Within r2SCAN with HSE06 band edges, Zr on Ag's site in Ag2Zr(SeO3)2F2 (space group Cmce) (site 8d at 0.22 0 0) (remark: further charges may be stable) is found to have a number of unpaired electrons in the +3 charge state of 0.00, a number of unpaired electrons in the +2 charge state of 1 and a number of unpaired electrons in the +1 charge state of 0.00.

Within r2SCAN with HSE06 band edges, an O vacancy defect (Vac$_\text{O}$) in AgCuO$_{2}$ (space group C2/m) is found to have a number of unpaired electrons in the 0 charge state of 0.00 and a number of unpaired electrons in the -1 charge state of 1.

Within r2SCAN with HSE06 band edges, a Mn-on-Zr substitution (Mn$_\text{Zr}$) in ordered CaZr$_{0.5}$Ti$_{0.5}$SiO$_{5}$ (space group P-1) (remark: further charges may be stable) is found to have a number of unpaired electrons in the +2 charge state of 1, a number of unpaired electrons in the +1 charge state of 2, a number of unpaired electrons in the 0 charge state of 3, a number of unpaired electrons in the -1 charge state of 4 and a number of unpaired electrons in the -2 charge state of 5.

An O vacancy defect (Vac$_\text{O}$) in β-beryllia was studied in r2SCAN with HSE06 band edges (remark: further charges may be stable), where its number of unpaired electrons in the +2 charge state equals 0.00, its number of unpaired electrons in the +1 charge state equals 1, its number of unpaired electrons in the 0 charge state equals 0.00 and its number of unpaired electrons in the -2 charge state equals 0.00.

Within r2SCAN+rVV10 with HSE06 band edges, a P-on-S substitution (P$_\text{S}$) in zirconium trisulfide (ZrS$_{3}$) (space group P2$_{1}$/m) (site 2e at 0.03 0.25 0.83) is found to have a number of unpaired electrons in the +3 charge state of 0.00, a number of unpaired electrons in the +2 charge state of 1, a number of unpaired electrons in the +1 charge state of 0.00, a number of unpaired electrons in the 0 charge state of 1 and a number of unpaired electrons in the -1 charge state of 0.00.

Within r2SCAN with HSE06 band edges, a native Se interstitial (Se$_\text{i}$) in defect chalcopyrite HgAl$_{2}$Se$_{4}$ is found to have a number of unpaired electrons in the +2 charge state of 0.00, a number of unpaired electrons in the +1 charge state of 1 and a number of unpaired electrons in the 0 charge state of 0.00.

A Cu-on-Hf antisite (Cu$_\text{Hf}$) in Cu$_{2}$HfTe$_{2}$S (space group C2/m) was studied in r2SCAN with HSE06 band edges (remark: further charges may be stable), where its number of unpaired electrons in the -1 charge state equals 0.00 and its number of unpaired electrons in the -2 charge state equals 1.

Within r2SCAN+rVV10 with HSE06 band edges, a Cd vacancy defect (Vac$_\text{Cd}$) in ordered CdSe$_{0.5}$S$_{0.5}$ (space group P-4m2) is found to have a number of unpaired electrons in the +2 charge state of 0.00, a number of unpaired electrons in the 0 charge state of 0.00, a number of unpaired electrons in the -1 charge state of 1 and a number of unpaired electrons in the -2 charge state of 0.00.

An As-on-O antisite (As$_\text{O}$) in Ba$_{3}$(BO$_{3}$)As (space group P6$_{3}$/mmc) was studied in r2SCAN with HSE06 band edges, where its number of unpaired electrons in the +2 charge state equals 1, its number of unpaired electrons in the +1 charge state equals 0.00, its number of unpaired electrons in the 0 charge state equals 1 and its number of unpaired electrons in the -1 charge state equals 0.00.

Within r2SCAN with HSE06 band edges, Nb on Ti's site in Al4TiO8 (space group C2/m) (remark: further charges may be stable) is found to have a number of unpaired electrons in the +1 charge state of 0.00 and a number of unpaired electrons in the 0 charge state of 1.

A W-on-Ta substitution (W$_\text{Ta}$) in Ta$_{9}$VO$_{25}$ (space group I-4) (site 2a at 0 0 0) was studied in r2SCAN with HSE06 band edges (remark: further charges may be stable), where its number of unpaired electrons in the +1 charge state equals 0.00 and its number of unpaired electrons in the 0 charge state equals 1.

An interstitial H atom (H$_\text{i}$) in Ag$_{2}$(NO$_{3}$)Br (space group Pnma) was studied in r2SCAN with HSE06 band edges (remark: By its imaginary polar vibration the perfect crystal would distort at 0 K, and these numbers are for the undistorted form), where its number of unpaired electrons in the +1 charge state equals 0.00, its number of unpaired electrons in the 0 charge state equals 1 and its number of unpaired electrons in the -1 charge state equals 0.00.